{"compound": "Rb2Mg2AsSb", "space_group": "#99", "method": "GGA-PBEsol", "density [g cm⁻³]": 3.749, "⟨d_NN⟩ [Å]": 3.066, "lattice parameter a [Å]": 4.716, "lattice constant c [Å]": 8.288, "⟨d_NN⟩ (Rb site, 13-fold coordination) [Å]": 3.829}
{"compound": "Ti4Pt3Cu", "space_group": "#47", "method": "r²SCAN", "density [g cm⁻³]": 11.66, "⟨d_NN⟩ [Å]": 2.736, "lattice parameter a [Å]": 3.850, "b-axis lattice constant [Å]": 3.947, "lattice constant c [Å]": 7.876, "⟨d_NN⟩ (Pt site, 8-fold coordination) [Å]": 2.749}
{"compound": "CdGe4Te5", "space_group": "I4/mmm", "method": "r²SCAN", "density [g cm⁻³]": 6.426, "⟨d_NN⟩ [Å]": 2.956, "lattice parameter a [Å]": 4.235, "lattice constant c [Å]": 30.00, "⟨d_NN⟩ (Ge site, 6-fold coordination) [Å]": 2.993}
{"compound": "As2SnSe5", "space_group": "#1", "method": "rVV10", "density [g cm⁻³]": 4.472, "⟨d_NN⟩ [Å]": 2.493, "lattice parameter a [Å]": 6.373, "b-axis lattice constant [Å]": 6.715, "lattice constant c [Å]": 6.988, "⟨d_NN⟩ (As site, 3-fold coordination) [Å]": 2.485}